Simulation summary

formula & symmetry & case & method & computed smallest direct gap [eV] \\
\hline
WSTe & P6$_{3}$mc & sheet, 2 layers & HSEsol & 1.042 \\
TiSiO$_{4}$ (titanium orthosilicate) & I4$_{1}$md & (110)-oriented surface, 4.4 Å film & PBE & 3.398 \\